Calculated properties

| Compound | Case | Functional | Remark | IR band intensity per simulation cell (electric field along the surface normal) [km/mol] |
|---|---|---|---|---|
| SiO2(101) (α-cristobalite, 4.9 single silanols/nm²) | band of the Si-O stretch of OH bonded to Si (mixed with the motion of the slab's own bonds; one mode per cell) at the reacting site after the step O-HfCl3* + H2 → O-HfHCl2* + HCl (earlier: HfCl4 binds at O-H and loses Cl as HCl), 1.6 nm² cell | HSE06-D3(BJ) | not checked against measurements; the product may have lower forms | 24 |